First-principles data

LaIrIn4 [Pmma], (001) surface, 7.4 Å film
functional: HSE06
remark: doubtful: it includes the strain energy of another functional's geometry
surface energy: 0.98 J/m2

BaYZn₂Ge₂ [P3̄m1], (112̄0) surface plane, 8.5 Å thick layer
functional: PBEsol
surface energy: 0.98 J/m2

Y3Cu4Zn2 [C2/m], (010) surface, 8.5 Å film
functional: HSE06
remark: doubtful: it includes the strain energy of another functional's geometry
surface energy: 1.20 J/m2

Sc₂Se [P6₃/mmc], (101̄1) surface plane, 8.9 Å thick layer
functional: LDA
remark: doubtful: it includes the strain energy of another functional's geometry
surface energy: 1.05 J/m2